When the (11-20) facet of ordered Hg0.2Zn0.8S0.4Te0.6 (space group R3m, #160) (8.3 Å thin film) is calculated with DFT (LDA) (remark: doubtful: it includes the strain energy of another functional's geometry), the γ_surf is 0.36 J/m2.

When CdSnTe2 (space group P4/mmm, #123) is calculated with DFT (LDA), the calculated band gap is 0.00 eV.